DFT results

compound	symmetry	theory	remark	ΔH$_{mix}$ relative to ZnScAlO$_{4}$ (Imma) and ZnInAlO$_{4}$ (Imma) [meV/atom]
Al$_{2}$InScZn$_{2}$O$_{8}$	C2/m, #12	HSE06	doubtful: it includes the strain energy of another functional's geometry	4.996